DFT results

Na3Y3Se5S (#8) was studied in SevenNet-0 (machine-learned potential), where its compression modulus equals 37 GPa. Ta3NbCr8 (P3m1) was studied in MACE-MPA-0 (machine-learned potential), where its compression modulus equals 216 GPa. Sr3CaPd4In2 (#1) was studied in SevenNet-0 (machine-learned potential), where its compression modulus equals 48 GPa. Th2Al5Pt (#38) was studied in DFT (PBEsol), where its compression modulus equals 102 GPa. Pt2GeSi (#4) was studied in PET-MAD-S 1.6 (machine-learned potential) (remark: doubtful), where its compression modulus equals 175 GPa. SnSi3C4 (#215) was studied in DFT-LDA, where its compression modulus equals 205 GPa. NiTiCl6 (R3) was studied in MACE-MPA-0+D3(BJ) (machine-learned potential), where its compression modulus equals 17 GPa. Within MACE-MPA-0 (machine-learned potential), V2NbTe6 (#12) is found to have a compression modulus of 26 GPa. Within MACE-MPA-0 (machine-learned potential), InGa3As3Sb (#8) is found to have a compression modulus of 51 GPa. Within MACE-MPA-0 (machine-learned potential), AgCuGeSe3 (#8) is found to have a compression modulus of 49 GPa. Within PET-OMAD-S+D3(BJ) (machine-learned potential), WMoS2Te2 (Cm) is found to have a compression modulus of 67 GPa. Within DFT-LDA, Li2TaNbN4 (C2/m) is found to have a compression modulus of 157 GPa. magnesium molybdate (#63) was studied in SevenNet-l3i5 (machine-learned potential), where its compression modulus equals 55 GPa. ScInAl2O6 (R3) was studied in SevenNet-l3i5+D3(BJ) (machine-learned potential), where its compression modulus equals 180 GPa. Within DFT (PBE), CsCl-type LiHg is found to have a compression modulus of 32 GPa. Within rev-vdW-DF2, LaSn2Pb (#123) is found to have a compression modulus of 50 GPa.